r²SCAN+rVV10, harmonic run on Sc4SbTe3 (P63/mmc), element: Te finished: 1D u_rms(Te) at 298 K (r2SCAN+rVV10) = 0.0837 angstrom
r²SCAN+rVV10, harmonic run on Tb5GeTe4 (C2/m), element: Te finished: 1D u_rms(Te) at 298 K (r2SCAN+rVV10) = 0.0885 angstrom
r²SCAN+rVV10, harmonic run on Tb3Sb2Te (C2/c) finished: 1D u_rms(Te) at 298 K (r2SCAN+rVV10) = 0.0876 angstrom
r²SCAN+rVV10, harmonic run on Sc3SbTe2 (R-3m), element: Te finished: 1D u_rms(Te) at 298 K (r2SCAN+rVV10) = 0.085 angstrom
r²SCAN+rVV10, harmonic run on Sc5GeTe5 (C2/m) finished: 1D u_rms(Te) at 298 K (r2SCAN+rVV10) = 0.0929 angstrom
r²SCAN+rVV10, harmonic run on ordered ZnTe0.2Se0.8 (I-4m2) finished: 1D u_rms(Te) at 298 K (r2SCAN+rVV10) = 0.0999 angstrom
r²SCAN+rVV10, harmonic run on maslovite (BiPtTe) finished: 1D u_rms(Te) at 298 K (r2SCAN+rVV10) = 0.0876 angstrom